We ran GGA-PBE on Mg4SeTe3 in P3m1 (+0.5% biaxial strain in the (0001) plane) and found that its low-frequency dielectric constant is 8.1.
In experiments on BaTiO3 (R3m), the static permittivity is 500 (trigonal, 173 to 203 K, approximate, below 1e8 Hz). We ran GGA-PBEsol on rhombohedral BaTiO₃ and found that its low-frequency dielectric constant is 48.5.
We ran GGA-PBEsol on Ga₂AlN₃ in Immm (-3% uniaxial deformation along [100], cell otherwise fixed) and found that its low-frequency dielectric constant is 31.5.
We ran GGA-PBE on cubic BAs in F4̄3m and found that its low-frequency dielectric constant is 9.9.
When SnPt2S6 in P-31m (+1% biaxial strain in the (0001) plane) is calculated with PBE+D3(BJ) (remark: doubtful), the low-frequency dielectric constant is 15.1.
In the lab, unstrained AlP (F-43m) shows a static permittivity of 9.8 (300 K). When zincblende AlP ((001) in-plane biaxial strain of +1%) is calculated with GGA-PBEsol, the low-frequency dielectric constant is 10.5.
When WSeTe in P6̄m2 ((0001) in-plane biaxial strain of -1.5%) is calculated with PBE+D3(BJ) (remark: doubtful), the low-frequency dielectric constant is 16.5.
We ran GGA-PBEsol on ScHf₂TaO₈ in I4̄ (ε_biax = +3% in the (001) plane, all other strains zero) and found that its low-frequency dielectric constant is 85.6.
We ran PBE+D3(BJ) on SnPtS₄ in P2/m (remark: doubtful) and found that its low-frequency dielectric constant is 17.1.
When AlGaO₃ in R3c ((0001) in-plane biaxial strain of +1.2%) is calculated with LDA, the low-frequency dielectric constant is 12.4.
When WMoS2Se2 in P-6m2 is calculated with PBEsol+D3(BJ)-ATM (remark: doubtful), the low-frequency dielectric constant is 14.0.
When ordered Rb₀.₅K₀.₅Cl in P4/mmm (uniaxial strain ε = -1.6% along [001]) is calculated with GGA-PBE, the low-frequency dielectric constant is 9.0.
We ran GGA-PBEsol on MgCdZnO₃ in P3m1 ((112̄0) in-plane biaxial strain of -2%) (remark: doubtful) and found that its low-frequency dielectric constant is 17.2.
When ordered Sc₀.₅In₀.₅N in P4/mmm is calculated with PBE+D3(BJ)-ATM (remark: doubtful), the low-frequency dielectric constant is 62.6.
When ordered Sn₀.₂₅Si₀.₇₅C in P4̄3m (uniaxial strain ε = -2.4% along [111]) is calculated with GGA-PBEsol, the low-frequency dielectric constant is 11.6.
When InGaAlN3 in P3m1 is calculated with GGA-PBE (remark: doubtful), the low-frequency dielectric constant is 12.2.